Calculated properties

Calculations on monoclinic CaAg8Zn2 [C2/m] with r²SCAN yield a nearest neighbours (Ag–Zn) of 2.71 Å and a nearest neighbours (Ca–Ag) of 2.93 Å.
Calculations on tetragonal Ta2WMo [P4/mmm] with r²SCAN yield a nearest neighbours (Ta–Mo) of 2.78 Å and a nearest neighbours (Ta–W) of 2.79 Å.
With r²SCAN, we obtain for hexagonal HfRuGe [P-62m] a nearest neighbours (Ru–Ge) of 2.49 Å and a nearest neighbours (Hf–Ge) of 2.75 Å.
With r²SCAN, we obtain for orthorhombic Nb4Ga2N [Pbam] a nearest neighbours (Nb–N) of 2.16 Å and a nearest neighbours (Ga–Ga) of 2.69 Å.
With r²SCAN+rVV10, we obtain for rhombohedral NaAc2PaSe6 [R3] a nearest neighbours (Pa–Se) of 2.76 Å, a nearest neighbours (Na–Se) of 2.87 Å and a nearest neighbours (Ac–Se) of 3.06 Å.
With r²SCAN, we obtain for orthorhombic Ca3GaN3 [Cmce] a nearest neighbours (Ga–N) of 1.97 Å and a nearest neighbours (Ca–N) of 2.43 Å.
Calculations on monoclinic Ca2AuSi [P21/m] with r²SCAN yield a nearest neighbours (Au–Si) of 2.57 Å and a nearest neighbours (Ca–Au) of 3.02 Å.
Calculations on Li5AlCl8 [Cmmm] with r²SCAN yield a nearest neighbours (Al–Cl) of 2.33 Å and a nearest neighbours (Li–Cl) of 2.47 Å.
With r²SCAN, we obtain for tetragonal Ca4LaPd5 [P4/mmm] a nearest neighbours (Ca–Pd) of 3.04 Å and a nearest neighbours (La–Pd) of 3.10 Å.
With r²SCAN, we obtain for orthorhombic Pt2Cu3Ga [Pmm2] a nearest neighbours (Cu–Cu) of 2.34 Å, a nearest neighbours (Cu–Ga) of 2.40 Å, a nearest neighbours (Pt–Cu) of 2.70 Å and a nearest neighbours (Pt–Ga) of 2.70 Å.
With r²SCAN+rVV10, we obtain for orthorhombic Ba4Gd2Cd3S10 [Cmc21] a nearest neighbours (Cd–S) of 2.43 Å, a nearest neighbours (Gd–S) of 2.76 Å and a nearest neighbours (Ba–S) of 3.09 Å.
Calculations on Rb3Y3NpO8 [R-3m] with r²SCAN+U yield a nearest neighbours (Np–O) of 2.26 Å, a nearest neighbours (Y–O) of 2.30 Å and a nearest neighbours (Rb–O) of 2.96 Å.
Calculations on monoclinic Zn11GaSn [C2/m] with r²SCAN yield a nearest neighbours (Zn–Zn) of 2.56 Å, a nearest neighbours (Zn–Ga) of 2.60 Å and a nearest neighbours (Zn–Sn) of 3.16 Å.
Calculations on orthorhombic KLiCoO3 [Cmcm] with r²SCAN+U yield a nearest neighbours (Co–O) of 1.76 Å, a nearest neighbours (Li–O) of 1.95 Å and a nearest neighbours (K–O) of 2.67 Å.
With r²SCAN, we obtain for tetragonal TaRh4Zn3 [P4/mmm] a nearest neighbours (Rh–Zn) of 2.61 Å and a nearest neighbours (Ta–Rh) of 2.63 Å.
With r²SCAN, we obtain for monoclinic Ca3AgAu [Pm] a nearest neighbours (Ag–Ag) of 2.80 Å, a nearest neighbours (Ca–Au) of 2.86 Å and a nearest neighbours (Ca–Ag) of 2.96 Å.
Calculations on orthorhombic LaVSb3 [Pbcm] with r²SCAN+rVV10 yield a nearest neighbours (V–Sb) of 2.76 Å, a nearest neighbours (Sb–Sb) of 3.06 Å and a nearest neighbours (La–Sb) of 3.31 Å.
Calculations on trigonal Y2Au12Si7 [P-3] with r²SCAN yield a nearest neighbours (Au–Si) of 2.41 Å and a nearest neighbours (Y–Au) of 3.15 Å.
With r²SCAN+rVV10, we obtain for C15H14ClN3O5 [P-1] a nearest neighbours (H–O) of 0.97 Å, a nearest neighbours (H–N) of 1.04 Å, a nearest neighbours (C–H) of 1.08 Å, a nearest neighbours (O–N) of 1.23 Å, a nearest neighbours (C–O) of 1.24 Å and a nearest neighbours (C–N) of 1.29 Å.
Calculations on tetragonal PdSbO4 [I41md] with r²SCAN yield a nearest neighbours (Sb–O) of 1.98 Å and a nearest neighbours (Pd–O) of 2.03 Å.
Calculations on cubic Ti3ON3 [I-43m] with r²SCAN yield a nearest neighbours (Ti–O) of 1.93 Å and a nearest neighbours (Ti–N) of 2.04 Å.
Calculations on tetragonal Sc2FeNiC [P4/mmm] with r²SCAN yield a nearest neighbours (Fe–C) of 1.80 Å, a nearest neighbours (Sc–C) of 2.26 Å and a nearest neighbours (Sc–Ni) of 2.89 Å.
Calculations on FrVMo2O8 [P-3m1] with r²SCAN+U yield a nearest neighbours (Mo–O) of 1.72 Å, a nearest neighbours (V–O) of 1.99 Å and a nearest neighbours (Fr–O) of 3.38 Å.
With r²SCAN, we obtain for orthorhombic LuPtSi [Pnma] a nearest neighbours (Pt–Si) of 2.47 Å and a nearest neighbours (Lu–Si) of 2.92 Å.
Calculations on tetragonal Ba4Np3S10 [I4/mmm] with r²SCAN+rVV10 yield a nearest neighbours (Np–S) of 2.61 Å and a nearest neighbours (Ba–S) of 3.04 Å.
With r²SCAN, we obtain for CaScRh [P4/nmm] a nearest neighbours (Sc–Rh) of 2.67 Å and a nearest neighbours (Ca–Rh) of 3.17 Å.
With r²SCAN, we obtain for TlY(SO4)2 [P-3m1] a nearest neighbours (S–O) of 1.45 Å, a nearest neighbours (Y–O) of 2.22 Å and a nearest neighbours (Tl–O) of 3.17 Å.
With r²SCAN, we obtain for orthorhombic NaGe3AsP2 [Pmc21] a nearest neighbours (Ge–P) of 2.32 Å, a nearest neighbours (Ge–As) of 2.43 Å and a nearest neighbours (Na–P) of 2.96 Å.
With r²SCAN, we obtain for rhombohedral Tl2Ba(CO3)2 [R-3m] a nearest neighbours (C–O) of 1.29 Å, a nearest neighbours (Ba–O) of 2.64 Å and a nearest neighbours (Tl–O) of 2.99 Å.
Calculations on monoclinic C13H13CuN3O3 [P21] with r²SCAN+rVV10 yield a nearest neighbours (H–O) of 0.97 Å, a nearest neighbours (H–C) of 1.08 Å, a nearest neighbours (N–N) of 1.14 Å, a nearest neighbours (C–O) of 1.26 Å, a nearest neighbours (C–C) of 1.37 Å and a nearest neighbours (Cu–O) of 1.94 Å.
Calculations on Ba3NpNb2O9 [P-3m1] with r²SCAN yield a nearest neighbours (Nb–O) of 2.04 Å, a nearest neighbours (Np–O) of 2.22 Å and a nearest neighbours (Ba–O) of 2.94 Å.
With r²SCAN, we obtain for tetragonal CsRb2NpF8 [I-4m2] a nearest neighbours (Np–F) of 2.19 Å, a nearest neighbours (Rb–F) of 2.88 Å and a nearest neighbours (Cs–F) of 2.93 Å.